First-principles data

compound & system & method & remark & quadrupole coupling C_Q of ¹⁷O [MHz] & field-gradient asymmetry η \\
\hline
non-crystalline InGaZnO4 & O atom (bonded to 1 Ga and 2 Zn; 2.53 Å from the defect) at interstitial H (charge -1; as H on metal; nearest metals Ga at 1.5 Å, Zn at 2.3 Å, Ga at 2.5 Å, Ga at 2.9 Å and Zn at 3.0 Å) & r²SCAN & such values missed their lab check; a learned potential made the glass; the structure isn't a minimum in HSE06; usually not the lowest form at this charge; the sign means little, as η is near 1 & 4.52 & 0.95 \\